## SrAu2Se4 (space group I41/a, #88)
LDA results
electron effective mass: 0.63 m_e

## Sr4Mn6MoO16 (space group I-43m)
PBE+U results
net magnetization: 0.89 μ_B/atom

## hexagonal barium hydride
PBEsol results
ΔHf: -0.52 eV per atom
observed: BaH2 (Pnma): formation enthalpy = -40.8 kcal/mol (298 K)

## MgPb3 (space group P-6m2, #187)
RPBE results
average volume per atom: 31.6 Å³/atom